## amorphous gallium zinc oxide with an atomic Ga:Zn ratio of 5:1, Ga atom (bonded to 4 O at 1.84 to 1.88 Å) (the higher in coupling of 2 such), undefected host, quenched structure no. 3
DFT-r2SCAN results
remark: such values missed their lab check; a learned potential made the glass
⁷¹Ga quadrupole coupling C_Q (eQV_zz/h): 24.7 MHz
quadrupolar asymmetry parameter ηQ: 0.41